Calculated properties

## InGaZnO₄ quenched into the amorphous state at 270 K ps⁻¹, Ga atom (bonded to 4 O; 3.46 Å from the defect) at interstitial H (charge -1; as H on metal; nearest metals Zn at 1.7 Å, In at 1.9 Å, Ga at 2.9 Å, In at 3.1 Å and Ga at 3.5 Å)
r²SCAN results
remark: such values missed their lab check; a learned potential made the glass; usually not the lowest form at this charge; includes a lasting rearrangement of the glass
quadrupole coupling C_Q of ⁷¹Ga: -15.6 MHz
field-gradient asymmetry η: 0.75